formula  symmetry  system  method  remark  result
ZrPdSi  Pnma  -  HISS  -  calculated HOMO-LUMO gap 0.000 eV
Sn2ZrF8  C2/m  sheet, 2 layers  HISS  -  calculated minimum vertical band gap 5.970 eV
La₂Au₄AgGe₃  P4̄m2  neutral antisite Ge on the Au sublattice (Ge_{Au}) (site 2 of 3), supercell size: 30 atoms  r2SCAN-L  -  mean density of states in a window of roughly ±0.4 eV centred on E_F 0.404 states/eV per atom
MnCo2Ge  P4/mmm  Si substituting for Ge, 12.5% Si  PBEsol+DMFT  -  largest local d moment surviving at long times in the paramagnet 3.359 μB; maximum equal-time d-shell moment 3.547 μB
Ti2NSb  P63/mmc  (11-20) surface, 8.0 Å film  r2SCAN+SOC  doubtful: it includes the strain energy of another functional's geometry  surface energy σ 1.36 J m-2
(100)-oriented Ir₅Rh₄ surface  I4/mmm  thickness t = 12.1 Å  PET-MAD-S 1.6 (machine-learned potential)  -  surface energy σ 2.62 J m-2
BaCu₂O₂  I4₁/amd  Au-on-Cu substitution (Au_{Cu}), 1 in every 12 substituted  r2SCAN+rVV10  doubtful: it includes the strain energy of another functional's geometry  substitution energy 0.50 eV
Li₂TiO₃  C2/c  -  GW (G0W0 from PBEsol)  -  calculated energy band gap 4.33 eV